At the r2SCAN level, huntite-type neodymium aluminium borate shows a mean Bader basin volume (Nd) of 15.6 Å³, a mean Bader basin volume (Al) of 3.2 Å³, a mean Bader basin volume (B) of 1.4 Å³ and a mean Bader basin volume (O) of 12.8 Å³. At the r2SCAN level, UTcC2 in Pnma shows a mean Bader basin volume (U) of 15.8 Å³, a mean Bader basin volume (Tc) of 12.9 Å³ and a mean Bader basin volume (C) of 10.2 Å³.